DFT results

1. triclinic C₃₂H₂₆O₈ in P1̄: r2SCAN+rVV10 average volume of carbon atoms by Bader partitioning 9.6 Å³, average volume of hydrogen atoms by Bader partitioning 6.3 Å³, average volume of oxygen atoms by Bader partitioning 14.7 Å³
2. La2AuP2O in C2/m: r2SCAN meta-GGA principal EFG component V_zz at the O site 0.40 ×10²¹ V/m², η_Q(O) 0.45, magnitude of C_Q(O) 0.251 MHz, O NQR frequency ν_NQR (highest line) 0.072 MHz
3. Gd9Bi5O5 in P4/n: r2SCAN meta-GGA elastic tensor component C16 -20.5 GPa
4. orthorhombic Ni₄PdPt₅ in Pmmm: r2SCAN meta-GGA average volume of nickel atoms by Bader partitioning 9.9 Å³, average volume of palladium atoms by Bader partitioning 13.8 Å³, average volume of platinum atoms by Bader partitioning 16.4 Å³